DFT results

## TiGe2 (space group I4/mmm)
PET-OMat-S (machine-learned potential) results
relative energy E_rel (reference: Fddd structure): 160.6 meV atom⁻¹

## α-cristobalite SiO2 (space group P41212)
non-SCC DFTB (tight binding) results
relative energy E_rel (reference: Fddd structure): -12.63 meV atom⁻¹

## anatase-type SnO2
DFT-PBEsol results
relative energy E_rel (reference: Fddd structure): -407.6 meV atom⁻¹

## cubic TiSi2 (space group Fm-3m)
DFT-r2SCAN results
remark: doubtful: it includes the strain energy of another functional's geometry
relative energy E_rel (reference: Fddd structure): 688.2 meV atom⁻¹